Calculated properties

DFT-PBEsol predicts that A15 Cr has a near-Fermi-level density of states (DOS, window half-width ≈ 0.2 eV) of 0.629 states/eV per atom.
r2SCAN+rVV10 predicts that tetragonal rutile SnO2 has a directionally averaged hole effective mass (harmonic mean) of 1.403 m0.
PET-OMat-S (machine-learned potential) gives AgHgSI [#51] ((001) biaxial strain, ε∥ = +2.4%, ε⊥ = 0) a strain energy of 5.739 meV per atom and a half-trace of the in-plane stress tensor (compression negative) of 1.153 GPa.
DFT (r2SCAN) predicts that IrWO4 [#109] (-0.8% uniaxial strain parallel to [100]) has a near-Fermi-level density of states (DOS, window half-width ≈ 0.4 eV) of 0.438 states/eV per atom, a strain energy of 0.844 meV per atom and a σ_uniaxial (tensile > 0) of -2.763 GPa.
DFT-PBEsol gives LuCr2Ga2 [#139] a near-Fermi-level density of states (DOS, window half-width ≈ 0.2 eV) of 0.581 states/eV per atom and a largest single-site spin moment (m_max) of 2.133 Bohr magnetons.
hybrid DFT (HSE06) gives CuAlSe2 [#84] a formation energy per atom of -0.73 eV per atom.
PET-OMat-S (machine-learned potential) predicts that VPd4Au3 [Fmmm] (-3% biaxial strain in the (001) plane) has a strain energy of 15.06 meV per atom and a half-trace of the in-plane stress tensor (compression negative) of -5.566 GPa.
DFT (r2SCAN) predicts that CdSnSe [R3m] has an atomic volume of 33.9 Å³ per atom.